First-principles data

Calculations on a surface O atom (bonded to 2 Zr, and to Si of the adsorbate; 0.1 Å above the adsorbate-free surface's top heavy atom) beside reacted SiMe3Cl (split into C3H9Si (on O) and Cl (on Zr)) on bare monoclinic ZrO2(-111) (coverage 0.75 per nm²) with r2SCAN+rVV10 (remark: other products may be lower) yield a shortest bond length O-Zr of 2.17 Å, a longest bond length O-Zr of 2.19 Å and a bond length O-Si (to the adsorbate) of 1.66 Å.